Formula & Space group & Case & Theory & Remark & Result \\
\hline
B20 AlPt & - & - & DFT-LDA & - & average DOS within approximately ±0.4 eV of the Fermi level 0.201 states/eV per atom \\
Mg$_2$O$_4$Si & Cmc2$_1$, #36 & Ru$_{\mathrm{Si}}$ defect, 1 in 6 & GGA-PBEsol & doubtful: two programs disagree under PBEsol & maximum atom-resolved spin moment 1.120 Bohr magnetons \\
H$_2$O$_5$V$_2$ & C2/m, #12 & (100) facet, 11.9 Å film & r²SCAN+D3(BJ) & - & work function φ 5.40 eV \\
Co$_4$Ir$_3$ & I4/mmm, #139 & - & GGA-PBEsol & - & average volume per atom 12.1 Å3/atom \\
PbSSeSn & R$\bar{3}$m, #166 & - & GGA-PBEsol & - & compression modulus 57 GPa \\
ordered AlP$_{0.25}$As$_{0.375}$Sb$_{0.375}$ & Cm, #8 & - & HISS & - & computed maximum gap around the Fermi energy 1.666 eV; computed HOMO-LUMO gap 1.666 eV \\
O$_6$PbSc$_2$Zr & Pmn2$_1$, #31 & V$_{\mathrm{Zr}}^{0}$ defect, 40-atom cell, from the pure elements & r²SCAN+SOC & - & formation enthalpy 11.12 eV \\
Au$_8$Cr & I4/mmm, #139 & - & r²SCAN+rVV10 & - & average DOS within approximately ±0.4 eV of the Fermi level 0.321 states/eV per atom; spin polarization near E$_F$ 0.66 %; maximum atom-resolved spin moment 3.978 Bohr magnetons \\
F$_6$GaPd & P$\bar{1}$, #2 & V$_{\mathrm{F}}^{0}$ defect (site 2 of 3), 32-atom cell & GGA-PBEsol & - & average DOS within approximately ±0.4 eV of the Fermi level 0.421 states/eV per atom \\
HgTe & F$\bar{4}$3m, #216 & Ge$_{\mathrm{Te}}$ defect, 1 in 27 & GGA-PBEsol & doubtful & total spin magnetic moment of the cell 0.292 Bohr magnetons; maximum atom-resolved spin moment 0.029 Bohr magnetons \\
AlGa$_2$N$_2$P & P6$_3$mc, #186 & - & HSE & - & ΔE$_f$ -0.55 eV per atom \\
ordered Sn$_{0.5}$Ge$_{0.5}$ & P6$_3$/mmc, #194 & (10$\bar{1}$0) facet, 11.2 Å film, hydrogen-capped & GGA-PBEsol & - & EA 4.05 eV \\